First-principles data

compound	system	theory	remark	etch product desorption energy [eV]
GaF3(01-12) at its sixfold site	reaction Ga(HCOO)2* + F* → Ga vacancy + GaF(HCOO)2(g) at a top Ga atom (originally bonded to 6 F), 2.01 nm² cell	HSE06-D3(BJ)//r²SCAN+rVV10	not checked against measurements; a state may be metastable	4.96
fluorinated monoclinic ZrO2(-111) surface at a F coverage of 18.0 nm⁻²	reaction Zr(OH)2* + 2 F* → Zr vacancy + ZrF2(OH)2(g) at a top Zr atom (originally bonded to 6 F; already out on the surface, 6.4 Å from its lattice site), in a rebuilt form of the surface, 1.33 nm² cell	ωB97M-V//r²SCAN+rVV10	not checked against measurements; a state may be metastable; includes a rearrangement of the surface; the surface has many rebuilt forms, and lower ones may exist; the surface is metastable, as it has a lower form	3.29